First-principles data

With SevenNet-l3i5 (machine-learned potential), we obtain for TaAgCu4 [F-43m] a longitudinal speed of sound in a polycrystal of 4.428 km/s, a transverse speed of sound in a polycrystal of 1.933 km/s and an elastic Debye temperature of 272.2 K.